A Zn atom (neighbours O at 1.95, 1.99, 2.03 and 2.05 Å; nearest metal In at 3.02 Å; 2.24 Å from the defect) at interstitial H (charge +1; as a hydroxyl; nearest metals Zn at 2.2 Å, Zn at 2.5 Å, In at 2.6 Å, In at 2.7 Å and Ga at 2.9 Å) in amorphous In-Ga-Zn oxide (In:Ga:Zn = 5:1:6) was studied in HSE06 ΔSCF on r2SCAN geometries (remark: not checked against measurements; a learned potential made the glass; without the cell's charged background, about 0.2 eV higher per unit of positive charge), where its Zn 2p core-level binding energy shift relative to the Zn average in the defect-free film equals 0.37 eV.

Within DFT-r2SCAN, an In atom (with a share of the trapped electrons; neighbours O at 2.11, 2.24, 2.24 and 2.27 Å; nearest metal In at 2.87 Å; 3.12 Å from the defect) at interstitial H (charge -1; as a hydroxyl; nearest metals In at 2.6 Å, In at 2.7 Å, In at 3.0 Å, In at 3.1 Å and In at 3.2 Å) in In2O3 in the amorphous state (remark: such values missed their lab check, which had only other elements; a learned potential made the glass; it may ionize in a larger cell; metals trap two of the electrons, and in HSE06 such forms are almost never as stable as charge +1; includes a lasting rearrangement of the glass) is found to have a quadrupole coupling constant C_Q of ¹¹⁵In of 293 MHz and an electric-field-gradient (EFG) asymmetry η of 0.63.

The reaction O-Hf(NEtMe)3* + AcOH → O-Hf(NEtMe)2(OAc)* + HNEtMe (co-reactant's ligand exchange; following O-H* + Hf(NEtMe)4 → O-Hf(NEtMe)3* + HNEtMe; the grafted Hf is bonded to one O and one OH of the surface) on α-cristobalite SiO2(101) with 4.9 single silanols per nm² (1.63 nm² cell) was studied in r2SCAN+rVV10 (remark: the saddle may be that of another motion), where its ΔZPE‡ (transition state minus adsorbed state) equals 0.00 eV and its zero-point energy correction to the transition-state energy relative to the separated reactants equals 0.03 eV.

the aqueous cleavage of the Si-Si bond of SiH2(OH)-SiH2BH3⁻ (a cluster model of boron-doped silicon) by water (3 further explicit waters, in pure water, an alternative to the lowest path found, associative path) was studied in DLPNO-CCSD(T)/CBS//B3LYP-D4 plus ωB97M-V/SMD solvation (remark: this method missed its lab check), where its activation free energy at 25 °C (largest rise from the reactants or any earlier minimum) equals 187.3 kJ mol⁻¹.

Within LDA on PBEsol geometries, antisite disorder in Ni5Al3 in Cmmm (long-range order parameter 0.76, where 1 is ordered and 0 random) (remark: a cell changed shape, which a film might not allow) is found to have a g(EF), electronic density of states per atom at the Fermi level of 0.53 states/(eV atom) and an excess energy per atom over the defect-free crystal of 0.093 eV atom⁻¹.

Within r2SCAN+rVV10, wurtzite Al0.67Sc0.33N doped with Be on 18.8% of cation sites and charge-compensated by vacancies on 6.25% of the N sites (fully relaxed Al23Sc16Be9N45 supercell, one special quasi-random structure) (remark: this method missed its lab check) is found to have a high-frequency relative permittivity ε∞ perpendicular to c of 5.00 and an ε∞ parallel to c of 5.26.

The reaction 2 N (adatoms) → N2(g) (desorption of a group V dimer) at two adatoms in neighbouring hollows (bare N and bare N) on clean AlN(0001) with N adatoms (not counting the cost of moving one adatom there from the 2×2 pattern, 1.00 nm² cell) was studied in rev-vdW-DF2//r2SCAN+rVV10 (remark: not checked against measurements), where its net reaction energy to the desorbed, separated products equals 3.31 eV.

the reaction Pt(acac)2* → Pt(CH3C(O)CHC(CH2)O)(acac)* + H* on Si-terminated PtSi(011) (axes b < a < c) (acac: acetylacetonate) was studied in RPBE//rev-vdW-DF2, where its transition-state energy relative to the adsorbed reactant equals 1.63 eV and its ETS relative to the gas-phase reactant equals 1.22 eV.

Within rev-vdW-DF2, the loss of one H atom from adsorbed CH2CC to the Al/Sc-terminated Al3Sc(111) surface, leaving CHCC* and H* (remark: this method missed its lab check) is found to have a transition-state energy relative to the adsorbed reactant of 0.48 eV.

Within HSE06 on r2SCAN geometries, an O atom (bonded to 3 Ga; 2.95 Å from the defect) at an O vacancy (charge +2; the missing O was bonded to 1 Ga and 2 Zn; nearest metals Ga at 2.3 Å, Zn at 2.9 Å, Ga at 2.9 Å, Zn at 2.9 Å and Ga at 3.3 Å) in amorphous Ga-Zn oxide (Ga:Zn = 5:1) (remark: such values missed their lab check; a learned potential made the glass) is found to have a ¹⁷O quadrupolar coupling constant C_Q of 5.65 MHz.

Within DFT (LDA), Sc- and Ta-codoped o-Hf0.5Zr0.5O2 (Pca2₁), Sc at 3.12% and Ta at 3.12% of the cation sublattice (stress-free, one SQS (Hf15Zr15ScTaO64), homogeneous switching, polar layers become spacers and spacers become polar) (remark: not checked against measurements; another path to the same state is lower) is found to have a polarization switching barrier of 137.3 meV per formula unit.

Zn on Al's site in YAG (Y3Al5O12) in Ia-3d (on the 24d site with 4 O neighbours at a mean 1.77 Å, with the pure elements as reservoirs) was studied in r2SCAN with HSE06 band edges (remark: not checked against measurements), where its formation energy ΔEf with the Fermi level at the center of the bandgap equals 4.68 eV and its stable charge state q at midgap EF equals -1 e.

aqueous Si-O scission with HCl as the etching species (SiF3-OSiH3 cluster for SiO2) (3 additional explicit water molecules, 1 M preassociated etchant, associative pathway) was studied in ωB97M-V/SMD//B3LYP-D4 (remark: this method missed its lab check), where its electronic energy of the entrance-channel complex relative to the separated-reactant asymptote equals -29.1 kJ mol⁻¹, its ΔE_elec of TS1 (Si-O formation) vs. separated reactants equals -17.3 kJ mol⁻¹, its electronic energy of formation of the first intermediate (adduct) from the isolated reactants equals -29.5 kJ mol⁻¹, its electronic energy of the hydrogen-transfer transition state (TS2) referenced to the infinitely separated reactants equals 3.4 kJ mol⁻¹, its ΔEel(separated reactants → adduct IM2) equals -23.6 kJ mol⁻¹ and its electronic energy of the third transition state relative to the separated reactants (Si-Cl forms and 2 H transfers) equals 4.0 kJ/mol.

Within DD-PBE0 on r2SCAN geometries, an interstitial Li in organosilicate glass (SiCOH) with CH2 making up a quarter of the inter-silicon bridges (Fermi energy at midgap) (remark: not checked against measurements; the glass is a bond-switching model) is found to have an equilibrium charge state of 1 e.

A complex of C-site F and a F interstitial defect (F_C–F_i) in 4H-SiC in P63mc (4H polytype, charge +1, spin 1/2, on the quasi-cubic site of C, about C1 symmetry, nucleus: Si with 4 C at 1.89 to 1.91 Å, 3.26 Å from the atom with the most spin) was studied in DFT-HSE06 (remark: probably depends on the cell's size; the isotropic part lacks core polarization), where its ²⁹Si principal hyperfine coupling constant (smallest in magnitude) equals -131 MHz, its ²⁹Si hyperfine parameter A2 (principal values ordered by magnitude) equals -131 MHz and its ²⁹Si HF tensor principal value Aii (largest in magnitude) equals -132 MHz.

Within optB88-vdW//rev-vdW-DF2, an adlayer of acac on Al-terminated RuAl(100) (1.61 nm² cell, acac: acetylacetonate) (remark: not checked against measurements; a forced packing, past saturation) is found to have a coverage-dependent average formation energy per adsorbate, θ = 5.6 nm⁻², relative to CH4, H2O and H2 in the gas phase of 4.15 eV.